When a Sc3CoAg2(010) slab (space group Cmmm, no. 65) (6.8 Å film) is calculated with r2SCAN (remark: doubtful), the DOS near EF (about ±0.2 eV) is 0.720 states/eV per atom.
When Pt2PdIn4 (space group R-3m, no. 166) is calculated with r2SCAN, the DOS near EF (about ±0.2 eV) is 0.431 states/eV per atom.
When TaMo3C2N2 (space group P-6m2) is calculated with TM, the DOS near EF (about ±0.2 eV) is 0.250 states/eV per atom.
We ran PBEsol on the (110) surface of LaNiCu2 (space group P-1) (12.1 Å film) and found that its DOS near EF (about ±0.2 eV) is 0.514 states/eV per atom.